amorphous In-Ga-Zn oxide (In:Ga:Zn = 1:2:1), O atom (neighbours Ga at 1.81 Å (which has 4 O), Zn at 1.95 Å (4 O), In at 2.19 Å (6 O)), defect-free, quenched sample 7 by r2SCAN meta-GGA (remark: not checked against measurements; a learned potential made the glass) -> initial-state contribution to the O 1s binding energy shift from the average over O atoms in the defect-free film -0.34 eV
non-crystalline In-Ga oxide of metal composition In:Ga = 1:1, O atom (bonded to 1 In and 2 Ga; 2.54 Å from the defect) at an O vacancy (charge +2; the missing O was bonded to 3 In and 1 Ga; nearest metals In at 2.1 Å, Ga at 2.2 Å, In at 2.3 Å, In at 2.6 Å and Ga at 3.4 Å) by r2SCAN meta-GGA (remark: not checked against measurements; a learned potential made the glass; without the cell's charged background, about 0.2 eV higher per unit of positive charge; with the core hole its sign may differ) -> initial-state contribution to the O 1s binding energy shift from the average over O atoms in the defect-free film 0.27 eV, initial-state O 1s core-level binding energy shift relative to the same atom in the defect-free structure 0.46 eV
amorphous In-Zn oxide (In:Zn = 5:1), O atom (bonded to 3 In and 1 Zn; 3.46 Å from the defect) at interstitial H (charge -1; as a hydroxyl; nearest metals Zn at 2.2 Å, In at 2.3 Å, In at 2.6 Å, In at 2.8 Å and In at 3.4 Å) by r2SCAN meta-GGA (remark: not checked against measurements; a learned potential made the glass; it may ionize in a larger cell; metals trap two of the electrons, and in HSE06 such forms are almost never as stable as charge +1; without the cell's charged background, about 0.2 eV higher per unit of positive charge; with the core hole its sign may differ) -> initial-state contribution to the O 1s binding energy shift from the average over O atoms in the defect-free film -0.07 eV, initial-state O 1s core-level binding energy shift relative to the same atom in the defect-free structure 0.08 eV
amorphous Ga-Zn oxide (Ga:Zn = 1:2), O atom (bonded to 1 Ga and 2 Zn; 3.07 Å from the defect) at interstitial H (charge -1; as a hydroxyl; nearest metals Zn at 2.2 Å, Zn at 2.4 Å, Zn at 2.4 Å, Zn at 2.4 Å and Zn at 2.7 Å) by r2SCAN meta-GGA (remark: not checked against measurements; a learned potential made the glass; metals trap two of the electrons, and in HSE06 such forms are almost never as stable as charge +1; includes a lasting rearrangement of the glass; without the cell's charged background, about 0.2 eV higher per unit of positive charge; with the core hole its sign may differ) -> initial-state contribution to the O 1s binding energy shift from the average over O atoms in the defect-free film -0.64 eV, initial-state O 1s core-level binding energy shift relative to the same atom in the defect-free structure 0.00 eV
amorphous In-Ga-Zn-O (In:Ga:Zn = 4:1:1), O atom (bonded to 2 In and 1 Ga; to 1 In and 2 Ga without the defect; 3.10 Å from the defect) at interstitial H (charge -1; as H on metal; nearest metals In at 1.8 Å, In at 2.1 Å, Zn at 3.0 Å, In at 3.1 Å and In at 3.4 Å) by r2SCAN meta-GGA (remark: not checked against measurements; a learned potential made the glass; usually not the lowest form at this charge; without the cell's charged background, about 0.2 eV higher per unit of positive charge; with the core hole its sign may differ) -> initial-state contribution to the O 1s binding energy shift from the average over O atoms in the defect-free film 0.10 eV, initial-state O 1s core-level binding energy shift relative to the same atom in the defect-free structure 0.17 eV
amorphous In-Ga oxide (In:Ga = 1:5), O atom (bonded to 1 In and 2 Ga; 3.83 Å from the defect) at interstitial H (charge -1; as a hydroxyl; nearest metals Ga at 2.2 Å, Ga at 2.3 Å, Ga at 2.3 Å, Ga at 2.6 Å and Ga at 2.7 Å) by r2SCAN meta-GGA (remark: not checked against measurements; a learned potential made the glass; metals trap two of the electrons, and in HSE06 such forms are almost never as stable as charge +1; includes a lasting rearrangement of the glass; without the cell's charged background, about 0.2 eV higher per unit of positive charge; with the core hole its sign may differ) -> initial-state contribution to the O 1s binding energy shift from the average over O atoms in the defect-free film -0.14 eV, initial-state O 1s core-level binding energy shift relative to the same atom in the defect-free structure -0.04 eV
amorphous In-Zn oxide (In:Zn = 1:1), O atom (bonded to 1 In and 3 Zn; 2.95 Å from the defect) at an O vacancy holding one H (charge -1; as H on metal; the missing O was bonded to 1 In and 2 Zn; nearest metals Zn at 1.7 Å, Zn at 1.9 Å, In at 2.1 Å, Zn at 3.3 Å and Zn at 3.5 Å) by r2SCAN meta-GGA (remark: not checked against measurements; a learned potential made the glass; it may ionize in a larger cell; metals trap two of the electrons, and in HSE06 such forms are almost never as stable as charge +1; without the cell's charged background, about 0.2 eV higher per unit of positive charge; with the core hole its sign may differ) -> initial-state contribution to the O 1s binding energy shift from the average over O atoms in the defect-free film 0.02 eV, initial-state O 1s core-level binding energy shift relative to the same atom in the defect-free structure 0.21 eV
amorphous In-Ga-Zn oxide (In:Ga:Zn = 1:4:1), O atom (bonded to 2 Ga and 1 Zn; 3.59 Å from the defect) at interstitial H (charge -1; as H on metal; nearest metals Ga at 1.7 Å, Zn at 1.9 Å, Zn at 2.6 Å, Ga at 3.1 Å and Ga at 3.3 Å) by r2SCAN meta-GGA (remark: not checked against measurements; a learned potential made the glass; usually not the lowest form at this charge; without the cell's charged background, about 0.2 eV higher per unit of positive charge; with the core hole its sign may differ) -> initial-state contribution to the O 1s binding energy shift from the average over O atoms in the defect-free film 0.23 eV, initial-state O 1s core-level binding energy shift relative to the same atom in the defect-free structure 0.00 eV
am-In2O3, O atom (bonded to 4 In; 3.14 Å from the defect) at an O vacancy holding two H (charge 0; as two H on metals; the missing O was bonded to 4 In; nearest metals In at 2.1 Å, In at 2.2 Å, In at 2.4 Å, In at 2.9 Å and In at 3.9 Å) by r2SCAN meta-GGA (remark: not checked against measurements; a learned potential made the glass; with the core hole its sign may differ) -> initial-state contribution to the O 1s binding energy shift from the average over O atoms in the defect-free film 0.19 eV, initial-state O 1s core-level binding energy shift relative to the same atom in the defect-free structure -0.01 eV
amorphous In-Ga-Zn-O (In:Ga:Zn = 1:3:6), O atom (bonded to 2 Ga and 1 Zn; 2.75 Å from the defect) at an O vacancy holding one H (charge -1; as H on metal; the missing O was bonded to 1 Ga and 3 Zn; nearest metals Zn at 1.5 Å, Ga at 1.7 Å, Zn at 2.0 Å, Zn at 2.3 Å and Ga at 3.4 Å) by r2SCAN meta-GGA (remark: not checked against measurements; a learned potential made the glass; metals trap two of the electrons, and in HSE06 such forms are almost never as stable as charge +1; without the cell's charged background, about 0.2 eV higher per unit of positive charge; with the core hole its sign may differ) -> initial-state contribution to the O 1s binding energy shift from the average over O atoms in the defect-free film 0.17 eV, initial-state O 1s core-level binding energy shift relative to the same atom in the defect-free structure -0.12 eV
amorphous In-Ga-Zn-O (In:Ga:Zn = 10:1:1), O atom (bonded to 4 In; 1.64 Å from the defect) at an O vacancy (charge +2; the missing O was bonded to 4 In; nearest metals In at 2.0 Å, In at 2.2 Å, In at 2.3 Å, In at 2.3 Å and Ga at 3.4 Å) by r2SCAN meta-GGA (remark: not checked against measurements; a learned potential made the glass; without the cell's charged background, about 0.2 eV higher per unit of positive charge; with the core hole its sign may differ) -> initial-state contribution to the O 1s binding energy shift from the average over O atoms in the defect-free film 0.38 eV, initial-state O 1s core-level binding energy shift relative to the same atom in the defect-free structure 0.40 eV
amorphous In-Ga-Zn-O (In:Ga:Zn = 2:3:1), O atom (bonded to 3 In and 1 Zn; 3.13 Å from the defect) at an O vacancy (charge 0; the missing O was bonded to 3 In; nearest metals In at 1.8 Å, In at 2.0 Å, In at 2.5 Å, Zn at 3.4 Å and Ga at 3.5 Å) by r2SCAN meta-GGA (remark: not checked against measurements; a learned potential made the glass; with the core hole its sign may differ) -> initial-state contribution to the O 1s binding energy shift from the average over O atoms in the defect-free film 0.05 eV, initial-state O 1s core-level binding energy shift relative to the same atom in the defect-free structure -0.01 eV